Simulation summary

r²SCAN gives ordered Mg$_{0.25}$Cd$_{0.5}$Zn$_{0.25}$S (Pm, monoclinic) a lattice constant a of 6.598 Å, a lattice constant b of 4.025 Å, a lattice constant c of 6.991 Å and a β of the conventional cell of 90.05 °.